Calculated properties

Formula  System  Functional  Remark  Result
reaction Co(acac)3* → Co(CH3C(O)CHC(CH2)O)(acac)2* + H* on Si-terminated CoSi2(111) precovered with 5.4 Cl per nm²  1.49 nm² cell, acac: acetylacetonate  harmonic transition-state theory on RPBE//rev-vdW-DF2  may be too fast, as any rise to the separated fragments isn't counted; the reactant is unbound in this method, so this means little  log₁₀ of the forward rate constant k_f (s⁻¹) at 200 °C 3.8; log₁₀ of the forward rate constant k_f (s⁻¹) at 300 °C 5.4; log₁₀ of the forward rate constant k_f (s⁻¹) at 400 °C 6.6
MoI4* + Si* → MoI3* + SiI* on Si-terminated tetragonal MoSi2(112) with a Si precoverage of 16.9 per nm²  cell cross-section 1.24 nm^2  harmonic transition-state theory on optB88-vdW//rev-vdW-DF2  the same calculation in rev-vdW-DF2 missed its lab check on clean surfaces' barriers; the surface itself rearranges; the layer rearranges into a lower form than its reference; the layer has a lower arrangement that the search missed; the barrier may be too high, as the path starts above the reactants' lowest state; may be too fast, as any rise to the separated fragments isn't counted  base-10 logarithm of the per-site forward rate constant in s⁻¹ at 200 °C and unit coverages -0.3; base-10 logarithm of the per-site forward rate constant in s⁻¹ at 300 °C and unit coverages 2.0; base-10 logarithm of the per-site forward rate constant in s⁻¹ at 400 °C and unit coverages 3.6